Simulation summary

- intermetallic SrRhGa$_3$(100) slab [I4mm], 6.5 Å thick: HSE06 hybrid DFT work function 3.6 eV
- intermetallic TaCo$_8$(101) slab [I4/mmm], 9.6 Å thick: DFT-LDA density of states within about 0.2 eV of the Fermi level 1.350 states/eV per atom, spin polarisation near the Fermi level -60.63 %, largest spin moment on one atom 1.635 μB
- CsCaSbBr$_6$(11$\bar{2}$0) slab [P312], 11.0 Å thick: DFT (PBEsol) ionization potential 6.5 eV
- Cu$_2$CdGeS$_3$Te [Cm], Mn substituting for Cu, sublattice concentration 1/8: r²SCAN+rVV10 (remark: doubtful: it includes the strain energy of another functional's geometry) substitution energy -0.1 eV
- Mg7CuO8 [P4/mmm], neutral Mg vacancy (site 3 of 4), 32-atom cell, from the pure elements: TM (remark: doubtful: it includes the strain energy of another functional's geometry) formation energy 7.0 eV
- indium gallium oxide (InGaO$_2$) [R$\bar{3}$m], (10$\bar{1}$0) surface plane, 5.2 Å thick: r²SCAN+D4 surface energy 1.5 J/m2
- RaPo(110) slab [Fm$\bar{3}$m], 12.9 Å thick: HSE06 hybrid DFT calculated smallest direct gap 1.466 eV
- Li3RhH4 [Cmcm], neutral Li interstitial, 48-atom cell: DFT-LDA calculated widest gap near the Fermi level 0.371 eV, calculated gap between filled and empty levels 0.000 eV
- Cu3Au-type MnPd$_3$(111) slab, 11.1 Å thick: HSE06 hybrid DFT calculated band gap 0.0 eV
- La5Ga2Sn [I4/mcm], neutral Ga-on-La antisite (14-fold site), 32-atom cell, from the pure elements: MS0 (remark: doubtful: it includes the strain energy of another functional's geometry) formation energy 0.4 eV
- intermetallic Ru$_4$CoAl$_5$ [P4/mmm]: DFT (PBEsol) bulk modulus 213 GPa
- intermetallic Ni$_3$Cu(100) slab [Imm2], 6.1 Å thick: DFT (PBEsol) density of states within about 0.2 eV of the Fermi level 1.613 states/eV per atom, spin polarisation near the Fermi level -71.61 %, largest spin moment on one atom 0.691 μB
- intermetallic V$_2$Zn$_3$HgGa$_2$ [Fmmm]: r²SCAN+SOC volume 15 Å³/atom
- YIrBi [P-62m]: PET-OMat-S (machine-learned potential) formation energy -0.6 eV/atom
- TiTaV2Ge2 [P4mm], Zr substituting for Ta, 1 in 4: r²SCAN+SOC density of states within about 0.4 eV of the Fermi level 0.468 states/eV per atom
- potassium silver gold phosphide (K$_4$AgAuP$_2$) [C2/m], neutral P vacancy defect, 32 atoms per supercell: HSE06 hybrid DFT (remark: doubtful: differences from other cells or methods may come from unequal k-meshes, smearings or other settings) calculated widest gap near the Fermi level 1.227 eV, net spin moment of the cell 0.250 μB, largest spin moment on one atom 0.021 μB
- intermetallic LaSc$_3$Zn$_4$ [P4/mmm], Mg substituting for Sc (site 2 of 3), sublattice concentration 1/12: MS-B86bl (remark: doubtful: it includes the strain energy of another functional's geometry) substitution energy 0.2 eV
- kyanite (Al$_2$SiO$_5$) [P$\bar{1}$], Be substituting for Si (site 1 of 2), sublattice concentration 1/4: HSE06 hybrid DFT (remark: doubtful: it includes the strain energy of another functional's geometry) substitution energy 6.9 eV
- magnesium ruthenium oxide (MgRuO$_4$) [Pnc2], neutral Mg vacancy defect, 24 atoms per supercell, pure elements as reference: r2SCAN meta-GGA formation energy 6.8 eV
- strontium silver selenide (SrAg$_3$Se$_3$) [R$\bar{3}$], neutral B in an interstitial position, 28 atoms per supercell, pure elements as reference: PET-OMAD-S (machine-learned potential) formation energy 0.2 eV
- intermetallic Ti$_2$Ni$_2$Ga(100) slab [P4/mbm], 10.0 Å thick: HSE06 hybrid DFT (remark: doubtful: it includes the strain energy of another functional's geometry) surface energy 2.4 J/m2
- rubidium potassium carbide (RbKC$_2$) [Pnma], (010) surface plane, 14.3 Å thick: DFT (PBEsol) electron affinity 0.8 eV
- In$_8$P$_7$Sb [R3m], neutral Sb on the P site (site 6 of 7), 48 atoms per supercell, pure elements as reference: DFT-LDA (remark: doubtful: it includes the strain energy of another functional's geometry) formation energy 0.2 eV
- Pb$_6$S$_2$Se$_3$Te [P$\bar{1}$], neutral Pb vacancy defect (next to 2 S, 3 Se and 1 Te), 36 atoms per supercell, pure elements as reference: BEEF-vdW (remark: doubtful: it includes the strain energy of another functional's geometry) formation energy 2.1 eV